1. ordered CaMg$_2$S$_{0.5}$Se$_{2.5}$ in #2: DFT (LDA) (remark: doubtful) mean electron mass 0.36 m_e
2. YIn$_3$GaN$_5$ in #160: DFT-PBEsol (remark: doubtful: the gap is so narrow that the bands may be inverted) mean electron mass 0.07 m_e
3. CuC2N3 in Cmcm: MS1 mean electron mass 0.38 m_e
4. LuInAl2O6 in P-3m1: DFT-r2SCAN mean electron mass 0.41 m_e